ScPdCuGe₂ (scandium palladium copper germanide) (I-4m2) by HSE (remark: without LO-TO splitting) => ω_max(Γ) 305 cm⁻¹
SnHg₄Se₄Te (I-4m2) by GGA-PBEsol (remark: without LO-TO splitting) => ω_max(Γ) 163 cm⁻¹
AuInBi (P63mc) by r²SCAN (remark: without LO-TO splitting) => ω_max(Γ) 121 cm⁻¹
NiIn₂ intermetallic (Fm-3m), biaxial ε_∥ = +2%, (001) plane by GGA-PBEsol (remark: without LO-TO splitting) => ω_max(Γ) 172 cm⁻¹
CdZnIn₄O₈ (cadmium zinc indium oxide) (R3m), biaxial ε_∥ = +1.6%, (0001) plane by HSE (remark: without LO-TO splitting) => ω_max(Γ) 627 cm⁻¹
MnSnAl intermetallic (P4₂/mmc) by r²SCAN (remark: doubtful; without LO-TO splitting) => ω_max(Γ) 306 cm⁻¹
Ga₅B₃N₆As₂ (P3m1) by GGA-PBEsol (remark: without LO-TO splitting) => ω_max(Γ) 1059 cm⁻¹
Zr₃CoZn₂ intermetallic (P4/mmm) by PET-OMat-S (machine-learned potential) (remark: not the ground state; without LO-TO splitting) => ω_max(Γ) 197 cm⁻¹